DFT results

orthorhombic Ni3(BO3)2 (nickel orthoborate) [Pnnm, No. 58]
functional: BLYP
remark: in its own antiferromagnetic order
net magnetic moment: 0.00 μB per atom

pyrite-type nickel disulfide
functional: LAK
remark: in its own antiferromagnetic order
net magnetic moment: 0.00 μB per atom

D03 Fe3Ga
functional: PBE+D3
net magnetic moment: 1.49 μB per atom

Ce15B8N25 [R-3c]
functional: HSE
net magnetic moment: 0.19 μB per atom

Nb3Au [Pm-3n]
functional: HSE06+D3
net magnetic moment: 0.32 μB per atom

orthorhombic TbMnO3 (terbium manganite) [Pnma, No. 62]
functional: vdW-DF-cx
remark: in its own antiferromagnetic order; 4f moments left out
net magnetic moment: 0.00 μB per atom

cementite (iron carbide)
functional: MS2
net magnetic moment: 1.57 μB per atom
measured: saturation moment per atom 1.2 μB (cementite, 291 K, average per Fe atom at 18 C)

tetragonal Ag2 Gd1 [I4/mmm, No. 139]
functional: GGA-PBE
remark: in its own antiferromagnetic order
net magnetic moment: 0.00 μB per atom